Calculated properties

[r2SCAN] tetragonal PtCo2Pd (space group #99) (remark: doubtful: it relaxed to a cell whose proportions differ from the given one's by over 8%): longitudinal wave velocity of the polycrystalline aggregate = 4.909 km/s, S-wave velocity of the polycrystalline material = 2.491 km/s, Debye temperature from elastic wave velocities = 352.0 K
[PET-MAD-S 1.6 (machine-learned potential)] LiTaIrAl (space group F-43m): longitudinal wave velocity of the polycrystalline aggregate = 5.141 km/s, S-wave velocity of the polycrystalline material = 2.819 km/s, Debye temperature from elastic wave velocities = 384.5 K
[HSE06] cubic Mn3ZnO4 (space group #215) (remark: not the ground state): longitudinal wave velocity of the polycrystalline aggregate = 6.020 km/s, S-wave velocity of the polycrystalline material = 2.557 km/s, Debye temperature from elastic wave velocities = 364.4 K
[HSE06] orthorhombic ZrTiPd (space group #63): longitudinal wave velocity of the polycrystalline aggregate = 5.208 km/s, S-wave velocity of the polycrystalline material = 2.579 km/s, Debye temperature from elastic wave velocities = 328.8 K
[PET-OMAD-S (machine-learned potential)] cubic ScRhCuMg (space group #216): longitudinal wave velocity of the polycrystalline aggregate = 4.988 km/s, S-wave velocity of the polycrystalline material = 2.419 km/s, Debye temperature from elastic wave velocities = 324.4 K
[PBEsol] orthorhombic Nb6MoW5 (space group #44): longitudinal wave velocity of the polycrystalline aggregate = 5.256 km/s, S-wave velocity of the polycrystalline material = 2.579 km/s, Debye temperature from elastic wave velocities = 339.5 K
[PBEsol] orthorhombic Mg4Sc4ZnCu (space group #65) (remark: doubtful: it relaxed to a cell whose proportions differ from the given one's by over 8%): longitudinal wave velocity of the polycrystalline aggregate = 5.293 km/s, S-wave velocity of the polycrystalline material = 2.916 km/s, Debye temperature from elastic wave velocities = 353.0 K
[PBEsol] orthorhombic ordered Zr0.5Ti1.5N2O (space group #38) (remark: doubtful: it relaxed to a cell whose proportions differ from the given one's by over 8%): longitudinal wave velocity of the polycrystalline aggregate = 7.913 km/s, S-wave velocity of the polycrystalline material = 3.386 km/s, Debye temperature from elastic wave velocities = 463.9 K
[HSE06] orthorhombic MnPt5 (space group #65): longitudinal wave velocity of the polycrystalline aggregate = 4.360 km/s, S-wave velocity of the polycrystalline material = 2.233 km/s, Debye temperature from elastic wave velocities = 301.2 K
[PBEsol] BaMgO2 (space group Pnma): longitudinal wave velocity of the polycrystalline aggregate = 5.385 km/s, S-wave velocity of the polycrystalline material = 2.847 km/s, Debye temperature from elastic wave velocities = 380.5 K
[PET-OMAD-S (machine-learned potential)] cubic Zr2RuRh (space group #225): longitudinal wave velocity of the polycrystalline aggregate = 5.004 km/s, S-wave velocity of the polycrystalline material = 2.195 km/s, Debye temperature from elastic wave velocities = 286.7 K
[PET-OMAD-S (machine-learned potential)] cubic Ge3Pb5 (space group #215): longitudinal wave velocity of the polycrystalline aggregate = 2.623 km/s, S-wave velocity of the polycrystalline material = 1.236 km/s, Debye temperature from elastic wave velocities = 127.8 K
[PBEsol] triclinic KScTeSe (space group #1): longitudinal wave velocity of the polycrystalline aggregate = 3.961 km/s, S-wave velocity of the polycrystalline material = 2.303 km/s, Debye temperature from elastic wave velocities = 249.7 K
[PBEsol] orthorhombic NiPd3Co4 (space group #21): longitudinal wave velocity of the polycrystalline aggregate = 5.614 km/s, S-wave velocity of the polycrystalline material = 2.852 km/s, Debye temperature from elastic wave velocities = 413.7 K
[PET-MAD-S 1.6+D3(BJ) (machine-learned potential)] cubic LiNbIrIn (space group #216): longitudinal wave velocity of the polycrystalline aggregate = 4.906 km/s, S-wave velocity of the polycrystalline material = 2.509 km/s, Debye temperature from elastic wave velocities = 334.8 K
[PBEsol] orthorhombic Ti2NbCN2 (space group #44): longitudinal wave velocity of the polycrystalline aggregate = 9.406 km/s, S-wave velocity of the polycrystalline material = 5.586 km/s, Debye temperature from elastic wave velocities = 857.2 K
[HSE06] tetragonal ordered In0.5Al0.25Ga0.25Se (space group #121): longitudinal wave velocity of the polycrystalline aggregate = 3.427 km/s, S-wave velocity of the polycrystalline material = 2.089 km/s, Debye temperature from elastic wave velocities = 232.4 K
[HSE06] Sr3Cu2AgAs3 (space group R32): longitudinal wave velocity of the polycrystalline aggregate = 4.341 km/s, S-wave velocity of the polycrystalline material = 2.554 km/s, Debye temperature from elastic wave velocities = 293.5 K
[PET-MAD-S 1.6 (machine-learned potential)] MgGeF6 (space group Fm-3m): longitudinal wave velocity of the polycrystalline aggregate = 6.772 km/s, S-wave velocity of the polycrystalline material = 3.790 km/s, Debye temperature from elastic wave velocities = 529.3 K
[PBEsol] tetragonal CrW3Cu4Al4 (space group #107): longitudinal wave velocity of the polycrystalline aggregate = 5.354 km/s, S-wave velocity of the polycrystalline material = 2.831 km/s, Debye temperature from elastic wave velocities = 394.8 K
[PBEsol] orthorhombic HfW2N2 (space group #71): longitudinal wave velocity of the polycrystalline aggregate = 5.571 km/s, S-wave velocity of the polycrystalline material = 2.860 km/s, Debye temperature from elastic wave velocities = 419.2 K
[r2SCAN] orthorhombic Eu2Pd3 (space group #71): longitudinal wave velocity of the polycrystalline aggregate = 3.450 km/s, S-wave velocity of the polycrystalline material = 1.627 km/s, Debye temperature from elastic wave velocities = 194.2 K
[PBEsol] orthorhombic Ni2AgIn3 (space group #65): longitudinal wave velocity of the polycrystalline aggregate = 4.329 km/s, S-wave velocity of the polycrystalline material = 2.238 km/s, Debye temperature from elastic wave velocities = 282.8 K
[PBEsol] monoclinic Zn2Ga2Sn2Bi5Sb (space group #5): longitudinal wave velocity of the polycrystalline aggregate = 3.041 km/s, S-wave velocity of the polycrystalline material = 1.589 km/s, Debye temperature from elastic wave velocities = 165.2 K